Within HSE06, orthorhombic Li₄CuNBrCl in Imm2 (+1% biaxial strain in the (010) plane) is found to have a computed E_gap of 2.46 eV.

rhombohedral BTeF in R3m was studied in r2SCAN+rVV10, where its computed E_gap equals 2.13 eV.

Within r2SCANh, cubic Ca₆Ge₂O in Fm3̄m (on the lattice of Ca6Sn2O) is found to have a computed E_gap of 1.02 eV.

tetragonal In₄GeBi₂S in I4̄2m was studied in HISS, where its computed E_gap equals 0.00 eV.

Within TM, hexagonal VPdSi in P6₃mc (on the lattice of VCoSi) is found to have a computed E_gap of 0.00 eV.

SnHfSi2O8 in C2/m was studied in WC, where its computed E_gap equals 2.70 eV.

orthorhombic K₂Li₂TiSe₄ in C222 (+2.25% shear strain between [100] and [001]) was studied in AM05, where its computed E_gap equals 1.76 eV.

tetragonal MgCeSn in I4/mmm (+1% biaxial strain in the (100) plane) was studied in HSE06, where its computed E_gap equals 0.00 eV.

SrMgZn2Ga in Imm2 was studied in HSE06, where its computed E_gap equals 0.00 eV.

Ru3PdAl4 in Pmmm was studied in HSEsol, where its computed E_gap equals 0.00 eV.

Within r²SCAN, Ta4N3 in I4/mmm is found to have a computed E_gap of 0.00 eV.

Within HSE06, orthorhombic YNi in Cmcm (remark: doubtful: it relaxed to a cell whose proportions differ from the given one's by over 8%) is found to have a computed E_gap of 0.00 eV.

TaCr2 in I41/amd was studied in PBEsol, where its computed E_gap equals 0.00 eV.

Within PBE0, cubic HfPtSi in F4̄3m is found to have a computed E_gap of 2.53 eV.

Within LAK, ZrAgZn in P-6m2 is found to have a computed E_gap of 0.00 eV.

Within BLYP, tetragonal HfZrCN in I4₁md is found to have a computed E_gap of 0.00 eV.